We ran PET-MAD-S 1.6 (machine-learned potential) on Ti5Nb (Pmmm, no. 47) (-1.2% biaxial strain in the (010) plane) (remark: doubtful: it relaxed to a cell whose proportions differ from the given one's by over 8%) and found that its ΔE vs. the undeformed cell is 1.899 meV/atom and its mean in-plane normal stress in the tension-positive convention is -1.347 GPa.

We ran PBE on ordered Ge0.75Si0.25O2 (P2, no. 3) (+4.5% shear strain between [001] and [010]) and found that its ΔE vs. the undeformed cell is 7.737 meV/atom and its shear stress τ is 6.015 GPa.

We ran LDA on ordered Sc0.5In0.5N (C2/m, no. 12) (+2.25% shear strain between [001] and [010]) and found that its ΔE vs. the undeformed cell is 2.186 meV/atom and its shear stress τ is 2.671 GPa.

We ran rigid-ion Morse (force field) on tetragonal barium titanate (P4mm, no. 99) (+1.6% biaxial strain in the (110) plane) (remark: doubtful) and found that its ΔE vs. the undeformed cell is 6.917 meV/atom and its mean in-plane normal stress in the tension-positive convention is 5.244 GPa.

When ordered Ge0.75Si1.25C (Pm, no. 6) (-2.4% biaxial strain in the (100) plane) is calculated with r2SCAN (remark: doubtful), the ΔE vs. the undeformed cell is 11.38 meV/atom.

When Al7P2As5 (R3m, no. 160) (+1% biaxial strain in the (0001) plane) is calculated with GFN1-xTB (tight binding), the ΔE vs. the undeformed cell is 1.795 meV/atom and the mean in-plane normal stress in the tension-positive convention is 1.324 GPa.

When Zr2SiPb (Pmn21, no. 31) (-3% uniaxial strain along [010], other dimensions held) is calculated with MACE-MPA-0 (machine-learned potential), the ΔE vs. the undeformed cell is 8.070 meV/atom and the axial stress under uniaxial loading (tensile positive) is -4.272 GPa.

We ran PBEsol on ordered Cd0.25Zn0.75O (P3m1, no. 156) (-0.75% biaxial strain in the (0001) plane) and found that its ΔE vs. the undeformed cell is 0.996 meV/atom and its mean in-plane normal stress in the tension-positive convention is -1.297 GPa.